Simulation summary

Formula	Symmetry	Method	Result
C28H24N2S2	P-1, #2	r2SCAN+rVV10	second-order elastic constant C44 7.8 GPa; second-order elastic constant C55 5.1 GPa; second-order elastic constant C66 5.5 GPa; second-order elastic constant C14 2.5 GPa; second-order elastic constant C15 -5.8 GPa; second-order elastic constant C16 -2.1 GPa
Y2Zn6In	P-3m1, #164	r2SCAN	ωp 4.71 eV; r.m.s. Fermi speed 5.10 ×10⁵ m/s; ρ0λ product 12.6 ×10⁻¹⁶ Ω m²; smallest principal plasma frequency 4.61 eV; maximum plasma energy ħω_p 4.91 eV; ρλ product along the best axis 11.4 ×10⁻¹⁶ Ω m²
Rb3Ce2AcTe6	C2/m, #12	r2SCAN+rVV10	avg. Bader vol. (Rb) 30.3 Å³; avg. Bader vol. (Ce) 23.3 Å³; avg. Bader vol. (Ac) 27.6 Å³; avg. Bader vol. (Te) 54.1 Å³
LiSc3S4	Cmmm, #65	HSE06	computed energy gap 0.00 eV
MgTi4Te8	R-3m, #166	r2SCAN+rVV10	shortest Ti–Te distance 2.77 angstrom; shortest Mg–Te distance 2.88 angstrom
Ca2MgCu4Ga3	P-4m2, #115	r2SCAN	Ca 3d projected DOS at the Fermi level (states/eV per Ca atom) 0.48; Cu 3d projected DOS at the Fermi level (states/eV per Cu atom) 0.11; Ga 4s projected DOS at the Fermi level (states/eV per Ga atom) 0.048; Ga 4p projected DOS at the Fermi level (states/eV per Ga atom) 0.72
C4H12BKO12Sr	P1	r2SCAN+rVV10	second-order elastic constant C44 11.5 GPa; second-order elastic constant C55 18.1 GPa; second-order elastic constant C66 14.7 GPa; second-order elastic constant C14 2.9 GPa; second-order elastic constant C15 -3.9 GPa; second-order elastic constant C16 -7.0 GPa
Ca2LaAg2	P4/mbm, #127	r2SCAN	ωp 2.61 eV; r.m.s. Fermi speed 3.51 ×10⁵ m/s; ρ0λ product 28.2 ×10⁻¹⁶ Ω m²; smallest principal plasma frequency 2.16 eV; maximum plasma energy ħω_p 3.35 eV; ρλ product along the best axis 18.7 ×10⁻¹⁶ Ω m²
Tl3WF7	R3m, #160	r2SCAN+U	W-projected spin moment magnitude from a calculation with spin-orbit coupling 0.95 Bohr magnetons; total spin moment (SOC included) 1.96 μB per formula unit
AgTeSe2	Pmn2_1, #31	r2SCAN+rVV10	Vzz at the Ag nucleus -8.08 ×10²¹ V/m²; (Vxx − Vyy)/Vzz at the Ag site 0.26; Vzz at the Te nucleus -43.6 ×10²¹ V/m²; (Vxx − Vyy)/Vzz at the Te site 0.74
BaPt2Si4	I4/mmm	r2SCAN	abs. cross section per particle volume (small sphere in water, 400–700 nm) 24 μm²/μm³; abs. cross section per particle volume (small sphere in water, 700–1350 nm) 5.7 μm²/μm³
K3HgZn2F9	P-3m1, #164	r2SCAN shifted to the HSE06 gap	n∞ 1.52; electronic dielectric constant 2.30; index of refraction n for 589 nm light 1.53; zero-frequency electronic birefringence Δn(0) 0.007; birefringence Δn at 589 nm 0.007; Abbe value 55
Y6NiSe3S2	C2/m, #12	r2SCAN	ΔHf -1.87 eV atom⁻¹
SrHfRh2	P4/mmm, #123	r2SCAN	ε″ (interband, 0.5 eV) 95; ε″ (interband, 0.75 eV) 50; ε″ (interband, 1 eV) 25; ε″ (interband, 1.25 eV) 20; ε″ (interband, 1.5 eV) 16; ε″ (interband, 2 eV) 11
VCr4Al	F-43m, #216	r2SCAN	ε″ (interband, 3 eV) 22; ε″ (interband, 5 eV) 10
Zr3Mn2Au	P4/mmm, #123	r2SCAN	DOS at EF 0.70 per eV per atom
Pd12CuB4	Im-3	r2SCAN	(Vxx − Vyy)/Vzz at the B site 0.00; magnitude of CQ(B) 0.110 MHz; highest-frequency B NQR line 0.055 MHz
MgVSiO5	P1, #1	r2SCAN+U	electron DOS mass mde 9.1 m_0; electron effective density of states (Nc) at 300 K 6.9e+20 per cm³; spacing of the two lowest conduction bands in the spin channel of the CBM 0.01 eV; effective mass of holes 8.7 m_0; mdh* 9.9 m_0; valence band effective density of states Nv at 300 K 7.9e+20 per cm³
SrBeTh2N4	Cmcm	HSE06	computed energy gap 1.97 eV
TlAg2HfCl8	P-1, #2	r2SCAN+rVV10	DOS at the Fermi level (SOC included) 0.18 per eV per atom
Y4P3Te	P6_3/mmc, #194	r2SCAN	ε″ (interband, 3 eV) 9.9; ε″ (interband, 5 eV) 8.7
CsCu2F7	C2/c, #15	r2SCAN shifted to the HSE06 gap	threshold energy for direct absorption of 1 per micrometer 3.41 eV; computed excess of the optical onset over the energy gap 0.07 eV; threshold energy for direct absorption of 10 per micrometer 3.48 eV; direct absorption coefficient at 589 nm 0.00 per μm; η_max of an ideal 0.5 μm thick solar cell (direct transitions only) 1.7 %
RbAuSe	Pmma, #51	r2SCAN+rVV10	shortest Au–Se distance 2.46 angstrom; shortest Rb–Au distance 3.51 angstrom
La7OsCl12	R-3, #148	r2SCAN+rVV10	atomic volume 32.1 A^3/atom
Ba3Ag2Ge4	C2/m, #12	r2SCAN	Vzz at the Ag nucleus 13.1 ×10²¹ V/m²; (Vxx − Vyy)/Vzz at the Ag site 0.19
TiCu4ZnGa2	P4/mmm, #123	r2SCAN	unscreened plasma energy of the conduction electrons 4.91 eV; lowest bare plasma energy over all polarisations 3.94 eV; first (lowest) plasmon energy 14.83 eV; plasmonic quality factor −ε1/ε2 at 633 nm 0.13; αs (opaque sample) 38 %; VLT (10 nm film) 19 %
PtIn6Ge2O9	Fm-3m, #225	r2SCAN	ΔHf -1.63 eV atom⁻¹
CsKSnO3	Cmcm, #63	r2SCAN	magnitude of CQ(K) 2.80 MHz; highest-frequency K NQR line 1.60 MHz; Vzz at the Sn nucleus 6.62 ×10²¹ V/m²; (Vxx − Vyy)/Vzz at the Sn site 0.76
NbCoIrGa	I-4m2, #119	r2SCAN	abs. cross section per particle volume (small sphere in water, 400–700 nm) 8.5 μm²/μm³; abs. cross section per particle volume (small sphere in water, 700–1350 nm) 2.9 μm²/μm³
LaRuSn	Pnma, #62	r2SCAN	shortest Ru–Sn distance 2.68 angstrom; shortest La–Ru distance 2.99 angstrom
YbFe6Ga6	Immm, #71	r2SCAN	Yb 5d projected DOS at the Fermi level (states/eV per Yb atom) 0.27; Yb 4f projected DOS at the Fermi level (states/eV per Yb atom) 2.05; Fe 3d projected DOS at the Fermi level (states/eV per Fe atom) 0.46; Ga 4s projected DOS at the Fermi level (states/eV per Ga atom) 0.020; Ga 4p projected DOS at the Fermi level (states/eV per Ga atom) 0.19
bobjonesite (VO(SO4)·3H2O)	-	r2SCAN+U+rVV10 shifted to the HSE06 gap	n∞ 1.62; electronic dielectric constant 2.63; index of refraction n for 589 nm light 1.64; zero-frequency electronic birefringence Δn(0) 0.098; birefringence Δn at 589 nm 0.105; Abbe value 55